First-principles data

HSE run on ZnMg2O3 (Fddd) finished: calculated lowest direct bandgap = 4.96 eV
HSE run on AgSbSiO5 (C2/c) finished: calculated lowest direct bandgap = 2.91 eV
r²SCAN run on AlRu4TiSi2 (P4/mmm) finished: signed spin polarisation of the current (majority +, minority −) = 0.00 %, ħω_p (minimum over directions) = 3.30 eV, maximum plasma frequency over all directions = 4.45 eV, ρλ product = 18.5 10⁻¹⁶ Ω m², product of bulk resistivity and mean free path along the most favourable axis = 17.1 10⁻¹⁶ Ω m², (ρλ)_max (worst axis) = 22.1 10⁻¹⁶ Ω m²
HSE run on apatite-type strontium chlorophosphate finished: calculated lowest direct bandgap = 7.03 eV
r²SCAN run on Ru4CuPb3O14 (R-3m) finished: compression modulus = 154 GPa
r²SCAN run on NdLa3Si4O5N6 (P2_13) finished: energy relative to competing phases = 29 meV atom⁻¹
RPBE run on Y32RhBi15Sb16 (Pm-3m), (100) surface finished: E_ads(N) from RPBE = -1.34 eV
r2SCAN+rVV10 run on Ti12GeW2O32 (C2) finished: calculated bandgap = 2.77 eV
r²SCAN run on InBiY2S6 (101) surface (Ibca) finished: E_surf = 0.54 J m-2
r²SCAN run on Ti3ZrSi4 (Pmmn) finished: compression modulus = 152 GPa
r²SCAN run on B14O (21-31) surface (R3m) (remark: may be polar) finished: E_surf = 1.88 J m-2
r²SCAN run on Hf6ScPb2N6 (0001) surface (P-3m1) finished: E_surf = 0.09 J m-2
r2SCAN+rVV10 run on orthorhombic palladium diselenide finished: crystallographic density Dx = 6.69 g/cc, energy relative to competing phases = 9 meV atom⁻¹, cohesive energy (E_coh) = 3.60 eV/atom, DOS(EF) = 0.04 per eV per atom; vs measured: density 6.77 g/cm³ (distorted pyrite-type orthorhombic)
r2SCAN+rVV10 run on Zr2S (P6_3/mmc) finished: shear modulus = 68 GPa, tensile modulus = 174 GPa
r²SCAN run on BiLa2O2 (103) surface (I4/mmm) finished: r2SCAN molecular adsorption energy of H2 = -0.08 eV
r²SCAN run on Rb2Sb4O11 (C2/m) finished: net spin moment = 0.00 Bohr magnetons per atom
the study of doping limits (r2SCAN+rVV10, against HSE06's band edges) run on silicon diselenide (SiSe2) (I-42d) finished: p-type pinning energy relative to the VBM = -0.48 eV, n-type doping limit below the CBM = 0.14 eV, larger of the doping-limit offsets EC − E_lim(n) and E_lim(p) − EV = 0.14 eV
r²SCAN run on Zn4Ca7Ge6 (Cmmm) finished: atomic volume = 23.5 A^3/atom
r²SCAN run on Os3WZrY (21-30) surface (P6_3mc) finished: E_surf = 2.53 J m-2
r2SCAN+rVV10 run on HgLiNaSiS4 (I-4) finished: compression modulus = 40 GPa
r2SCAN+rVV10 run on MoSb2O14S2 (R-3) finished: net spin moment = 0.00 Bohr magnetons per atom
r2SCAN+rVV10 run on Ta4S9 (Pmma) finished: net spin moment = 0.00 Bohr magnetons per atom
r²SCAN run on Ca9Sb2(BO3)3As (P63/mmc) finished: shear modulus = 46 GPa, tensile modulus = 113 GPa
r2SCAN+rVV10 run on Mo2Ta7InN10 (P-6m2) finished: Wulff-shape surface energy Σγ_hkl A_hkl/ΣA_hkl = 1.83 J m-2, area fraction of the dominant facet family in the Wulff shape = 60 %, flatness of the Wulff construction = 2.9, equilibrium crystal shape (ECS) elongation = 1, sphericity Ψ of the equilibrium particle shape = 0.73, formation energy at a particle size of 5 nm = -0.946 eV/atom
the study of doping limits (r2SCAN, against HSE06's band edges) run on CuY2PO2 (P6_3/mmc) finished: p-type pinning energy relative to the VBM = -1.71 eV, n-type doping limit below the CBM = 0.70 eV
r2SCAN+U run on CaLaNiTaO6 (Pc) finished: net spin moment = 0.00 Bohr magnetons per atom
HSE run on CsHfAsSe (P21/m) finished: calculated bandgap = 0.82 eV
r²SCAN run on lutetium bismuthide (LuBi) (P6_3/mmc), (10-10) facet (remark: on (10−10), next to Lu) finished: dissociation barrier of adsorbed NH3 (r2SCAN) = 1.10 eV, transition-state (TS) energy for NH3 splitting at the r2SCAN level = -0.19 eV
HSE06 with spin-orbit coupling where it matters, over all directions run on Sr2AsO4Cl (Pbcm), carriers: electrons finished: electron band mass = 0.45 mₑ
r²SCAN run on Ti3ScS6 (P-1) finished: crystallographic density Dx = 3.29 g/cc, energy relative to competing phases = 29 meV atom⁻¹, cohesive energy (E_coh) = 5.33 eV/atom, DOS(EF) = 0.19 per eV per atom
HSE run on CaLi2SiS4 (I-42m) finished: net spin moment = 0.00 Bohr magnetons per atom
r2SCAN+U+rVV10 run on AgNiF6 (P-1), (101) surface finished: E_surf = 0.46 J m-2